DFT results

aluminum and phosphorus co-doped Hf0.5Zr0.5O2, monoclinic P21/c polymorph, 3.12% and 3.12% of cation sites respectively, zero stress, one Hf15Zr15AlPO64 special quasirandom structure (SQS) by r²SCAN+rVV10 => average Born effective charge of Al 3.46 e, average Born effective charge of Hf 5.17 e, average Born effective charge of Zr 5.22 e, average Born effective charge of P 4.14 e, average Born effective charge of O -2.55 e
aluminum and tungsten co-doped HfO2, monoclinic P21/c polymorph, 12.5% and 6.25% of cation sites respectively, zero stress, one Hf26Al4W2O64 special quasirandom structure (SQS) by r²SCAN+rVV10 => average Born effective charge of Al 3.40 e, average Born effective charge of Hf 5.13 e, average Born effective charge of W 6.32 e, average Born effective charge of O -2.49 e